- N_O defect in a-Ga-Zn-O (Ga/Zn = 2/1), at the oxygen site bound to gallium at 1.85 and 1.92 Å and to zinc at 2.20 and 2.24 Å prior to defect formation: HSE (remark: a learned potential made the glass; not checked against measurements, and a related check on crystals missed; the RPA puts such levels lower in energy; one site in one model; may include the glass's own relaxation) transition level ε(+/-) measured down from the CBM 1.47 eV
- Si(111), with one H on each top Si atom, etch step (*Si)GeF3 + HCl(g) → *SiH + GeClF3(g) (HCl breaking the last Ge-Si back bond), 1.15 nm² cell: transition-state theory on HSE06-D3(BJ)//r2SCAN+rVV10 with a CCSD(T) cluster correction (remark: r2SCAN+rVV10 missed its lab check on barriers; a lower path may exist) log10 of the forward rate per vacant site (s⁻¹) from the gas at a reactant partial pressure of 1 Torr and 25 °C -33.4, log10 of the forward rate per vacant site (s⁻¹) from the gas at a reactant partial pressure of 1 Torr and 250 °C -18.0, log10 of the forward rate per vacant site (s⁻¹) from the gas at a reactant partial pressure of 1 Torr and 600 °C -9.6, log10 of the elementary-step rate constant in s⁻¹ from the adsorbed state at T = 25 °C -27.8, log10 of the elementary-step rate constant in s⁻¹ from the adsorbed state at T = 250 °C -10.9
- gas-phase reaction ZnH(OiPr) → Zn(OiPr) + H: a collision-limit estimate on PBE0-D3(BJ) (remark: not checked against measurements) log₁₀ of the upper-bound high-pressure-limit rate coefficient in s⁻¹ at 200 °C -19.2, log₁₀ of the upper-bound high-pressure-limit rate coefficient in s⁻¹ at 300 °C -13.0, log₁₀ of the upper-bound high-pressure-limit rate coefficient in s⁻¹ at 400 °C -8.6
- reaction SnH(CF3)⁺(g) → Sn(CF3)⁺(g) + H(g): ωB97M-V//ωB97X-D3(BJ) (remark: not checked against measurements) ΔE of dissociation at 0 K 1.30 eV
- short-circuited Rh(110)/Hf0.5Zr0.5O2(001)/Rh(110) capacitor with a polar Pca2_1 film, 8 cation planes thick, ordered alloy, fcc Rh strained to fit the film, abrupt single-domain model, polarization counted from cubic fluorite, polarized from bottom to top, with one O vacancy in the outermost layer at the top interface, one per 79 Å², neutral cell: r2SCAN+rVV10 (remark: not checked against measurements) shortest vacancy–Zr distance after geometry optimization 2.10 Å, shortest vacancy–Rh distance after geometry optimization 2.19 Å, shortest vacancy–O distance after geometry optimization 1.92 Å, shortest vacancy–Hf distance after geometry optimization 1.72 Å
- gaseous C5F10O⁻, doublet, anion of: perfluoro(3-methyl-2-butanone): ωB97X-D3(BJ) vibrational zero-point energy 1.669 eV
- perovskite-type SrHfO3 with 2 Y on the Hf sublattice and 1 vacancy on the O sublattice per 8 formula units, lowest-energy configuration found, zero stress, space group Pm: DD-PBE0 on r2SCAN+rVV10 geometries (remark: not checked against measurements) computed energy gap 4.78 eV
- RuAl (CsCl prototype), Σ3 (112)[1-10] symmetric tilt grain boundary, Cl on Ru site, most compressed Ru substitutional site, solute coverage 1/0.87 nm⁻²: r²SCAN (remark: not checked against measurements; the host has moments that may be an artifact) impurity segregation energy with respect to a substitutional lattice site in bulk RuAl (negative if bound) 0.24 eV
- 4H hexagonal CdTiO3, stress-free, space group Cc: HSE06 on r2SCAN+rVV10 geometries (remark: not checked against measurements; the 4H hexagonal cell's phonons weren't tested) computed energy gap 3.62 eV
- amorphous Al2O3 with 7.2 OH per nm², reaction Mo(MeCp)(CO)2(NO) → Mo(MeCp)(CO)(NO)* + CO (Mo(MeCp)(CO)2(NO) = dicarbonyl(methylcyclopentadienyl)(nitrosyl)molybdenum) at a full inhibitor layer of (dimethylamino)trimethylsilane (bound by SiMe3(NMe2) + H* → SiC3H9* + C2H7N; 2.7 per nm²), 1.11 nm² cell: rev-vdW-DF2//r2SCAN+rVV10 (remark: not checked against measurements; one patch of a glass that a learned potential made; the slab has a lower form) reaction energy from the separated reactants to the adsorbed products 1.97 eV, reaction energy between isolated reactants and isolated products 1.51 eV
- (3-dimethylaminopropyl)dimethylindium adsorbed on bare bixbyite In2O3(111), associative (non-dissociative) adsorption at 0.56 nm⁻²: rev-vdW-DF2//r2SCAN+rVV10 (remark: not checked against measurements; partly dissociated, with a bond stretched by over 18%; electrons probably enter the slab's conduction band, so it's sensitive to the cell and method; a lower structure may have been missed) adsorption energy, negative when adsorption is favourable -2.81 eV
- SnS-type monolayer SnS, biaxial strain of -4%, optimized from a polar starting geometry: r2SCAN+rVV10 (remark: not checked against measurements) lattice parameter (armchair) 4.162 Å, lattice parameter (zigzag) 3.806 Å, distance between the top and bottom atomic planes 3.14 Å, off-center displacement of the metal ions along the armchair axis 0.307 Å, 2D in-plane polarization P_in 289 pC/m, mean effective charge of a metal cation over its polar off-centre shift 4.7 e